First-principles data

compound & system & theory & remark & energy of the molecule beside the bond before it reacts (relative to the free gas and the empty glass) [eV] \\
\hline
hydrogenated amorphous silicon nitride (SiN:H) with 20% H (modelled as Si44N62H26) & reaction Si-H + NH3 → Si-NH2 + H2 of one molecule with one Si-H bond, at one 1.49 Å bond picked for a low product, with the attacked Si bonded to 1 H and 3 N, and the leaving H to 1 Si & r²SCAN+rVV10 & not checked against measurements; the glass is a bond-switching model & -0.69 \\
Si22C22O33H66 supercell representing low-k OSG (SiCOH) with one terminal methyl per Si & reaction Si-O + H2O → Si-OH + H-O of one molecule with one Si-O bond, at a typical Si–O–Si linkage of 168°, breaking bond 1.62 Å, target Si bonded to 3 O and 1 C, leaving O to 2 Si & r²SCAN+rVV10 & not checked against measurements; the glass is a bond-switching model & -0.30 \\
7 at.% F-doped silica glass (SiOF) modeled as Si36F8O68 & reaction Si-F + NH3 → Si-NH2 + HF of one molecule with one Si-F bond, at one 1.58 Å bond picked for a low transition state, with the attacked Si bonded to F at 1.58, O at 1.60, O at 1.61 and O at 1.62 Å, and the leaving F to Si at 1.58 Å, the 1st of 2 such & PBE0-D3(BJ) on r²SCAN+rVV10 geometries & not checked against measurements; the glass is a bond-switching model & -0.18 \\
phosphosilicate glass with one P to eight Si (modelled as Si32P4O74) & reaction P-O + HF → P-F + H-O of one molecule with one P-O bond, at one 1.56 Å bond picked as typical, with the attacked P bonded to 4 O, and the leaving O to 1 P and 1 Si at an angle of 143° to the bond & PBE0-D3(BJ) on r²SCAN+rVV10 geometries & not checked against measurements; the glass is a bond-switching model & -0.53 \\
amorphous-phase Si4O5N2 & reaction Si-N + NH3 → Si-NH2 + H-N of one molecule with one Si-N bond, N bound to 3 Si is displaced from Si with 1 O and 3 N ligands, at a single representative 1.71 Å bond forming Si–N–Si angles of 113° and 119° & PBE0-D3(BJ) on r²SCAN+rVV10 geometries & not checked against measurements; a learned potential made the glass; other bonds change too & -0.57 \\
amorphous-phase La2Si2O7 & reaction La-O + H2O → La-OH + H-O of one molecule with one La-O bond, one scissile bond of 2.75 Å picked for a low-energy TS, attacked La centre bearing 8 O, departing O bearing 1 Si and 2 La at 92° and 98° to the scissile bond & rev-vdW-DF2 on r²SCAN+rVV10 geometries & not checked against measurements; a learned potential made the glass; other bonds change too; the search is unsure in glasses with a metal & -0.73 \\
amorphous SiBCN with 8 at.% H (Si28B24N54C8H10 model) & reaction B-N + H2 → B-H + H-N of one molecule with one B-N bond, at one 1.55 Å bond between the attacked B (bonded to 3 N) and the leaving N (bonded to 2 B and 1 Si, at 105° and 118° to the bond), selected for its low transition state & PBE0-D3(BJ) on r²SCAN+rVV10 geometries & not checked against measurements; the glass is a bond-switching model; this glass's gap and easiest reactions may be those of defects & -0.19 \\
amorphous-phase Hf2Si2O5N2 & reaction Hf-N + H2O → Hf-OH + H-N of one molecule with one Hf-N bond, at one 2.17 Å bond picked as typical, with the attacked Hf bonded to 3 N and 5 O, and the leaving N to 1 Si and 3 Hf at angles of 90°, 109° and 125° to the bond & rev-vdW-DF2 on r²SCAN+rVV10 geometries & not checked against measurements; a learned potential made the glass; other bonds change too; the search is unsure in glasses with a metal & -0.08 \\
Si27C18O45H54 model of organosilicate glass (SiCOH) with a methyl-to-silicon ratio of 2:3 & reaction Si-O + CH3OH → Si-OCH3 + H-O of one molecule with one Si-O bond, attack on the Si of an SiO4 unit at one 1.63 Å bond chosen for a low saddle point, leaving O shared by 2 Si with a bridging angle of 134° & rev-vdW-DF2 on r²SCAN+rVV10 geometries & not checked against measurements; the glass is a bond-switching model & -0.48 \\
a-SiO2 with OH:Si = 1:6 (Si36O75H6 cell) & reaction Si-OH + NH3 → Si-NH2 + H2O of one molecule with one Si-OH bond, one 1.61 Å bond chosen for a low-energy saddle point, first coordination shell 4 O around the attacked Si and 1 H + 1 Si around the leaving O, whose bond angle is 131° & rev-vdW-DF2 on r²SCAN+rVV10 geometries & not checked against measurements; the glass is a bond-switching model & -0.25 \\
Si52N56H16 model of Si-rich a-SiN:H with 13% hydrogen content & reaction Si-N + H2 → Si-H + H-N of one molecule with one Si-N bond, at one 1.79 Å bond selected for its low-energy transition state, attacked Si coordinated to 2 N and 2 Si, leaving N to 3 Si at 112° and 115° to that bond & r²SCAN+rVV10 & not checked against measurements; the glass is a bond-switching model & 0.23 \\
amorphous-phase MgSiO3 & reaction Si-O + H2O → Si-OH + H-O of one molecule with one Si-O bond, for one 1.61 Å bond taken as typical, with O (coordinated to 1 Si and 3 Mg, at 82°, 99° and 113° to the bond) displaced from the attacked Si (4-fold coordinated by O) & r²SCAN on r²SCAN+rVV10 geometries & not checked against measurements; a learned potential made the glass; other bonds change too; the search is unsure in glasses with a metal & 0.25 \\
amorphous SiOCN with 11 at.% H (Si40O40N18C10H14 model) & reaction Si-O + HF → Si-F + H-O of one molecule with one Si-O bond, attack on the Si of an SiO4 unit at one 1.63 Å bond chosen for a low saddle point, leaving O shared by 2 Si with a bridging angle of 144° & PBE0-D3(BJ) on r²SCAN+rVV10 geometries & not checked against measurements; the glass is a bond-switching model & -0.51 \\
amorphous-phase Si2N2O & reaction Si-O + H2 → Si-H + H-O of one molecule with one Si-O bond, at a typical Si–O–Si linkage of 115°, breaking bond 1.65 Å, target Si bonded to 1 O and 3 N, leaving O to 2 Si & PBE0-D3(BJ) on r²SCAN+rVV10 geometries & not checked against measurements; a learned potential made the glass & 0.41 \\
amorphous-phase SiO2 & reaction Si-O + HF → Si-F + H-O of one molecule with one Si-O bond, attack on the Si of an SiO4 unit at one 1.62 Å bond chosen for a low saddle point, leaving O shared by 2 Si with a bridging angle of 128° & PBE0-D3(BJ) on r²SCAN+rVV10 geometries & not checked against measurements; a learned potential made the glass & -0.35 \\
hydrogenated amorphous silicon carbide (SiC:H) with 42% H (modelled as Si40C44H60) & reaction Si-CH3 + H2 → Si-H + CH4 of one molecule with one Si-CH3 bond, at one 1.88 Å bond picked as typical, with the attacked Si bonded to 4 C, and the leaving C to 3 H and 1 Si at angles of 109°, 112° and 113° to the bond & r²SCAN on r²SCAN+rVV10 geometries & not checked against measurements; the glass is a bond-switching model & 0.27 \\